Q: What does DFT-PBEsol give for MgAg2SiSe4 in I-4 (on the lattice of MgAg2SiS4)?
A: The average nearest-neighbor distance is 2.306 angstrom and the average distance from the Se site to its first coordination shell is 2.215 angstrom.

Task: estimate the DFT-PBE result for Ge3C in P-4m2 (+1.2% shear strain between [100] and [001]).
Answer: average nearest-neighbor distance 2.186 angstrom, shortest center-to-vertex distance in the C coordination polyhedron 2.116 angstrom and largest C–ligand distance in the first coordination shell 2.130 angstrom

Q: What does DFT (LDA) give for bismuth tetrathiophosphate in I-4 (on the lattice of InPS4)?
A: The average nearest-neighbor distance is 2.145 angstrom and the ⟨d⟩ from the Bi site to its 4 NNs is 2.690 angstrom.

Q: What does DFT-PBEsol give for Ag2NiSn in Pmm2 (+4.5% biaxial strain in the (001) plane, other dimensions held)?
A: The average nearest-neighbor distance is 2.817 angstrom, the shortest center-to-vertex distance in the Ni coordination polyhedron is 2.844 angstrom and the largest Ni–ligand distance in the first coordination shell is 3.088 angstrom.